DFT results

crystal & space group & system & theory & result \\
\hline
SmTh3N4 & Pm-3m, No. 221 & (100) slab & r²SCAN & surface energy per unit area 1.2 J/m^2 \\
Co3GaSn2 & P6/mmm, No. 191 & (10-10) slab & r²SCAN & work function 4.5 eV \\
Ta5NbC6 & C2/m, No. 12 & - & GGA-PBEsol & atomic volume 11 Å3/atom \\
La2CuAl & P21/m, No. 11 & - & r²SCAN & calculated band gap E_g 0.0 eV \\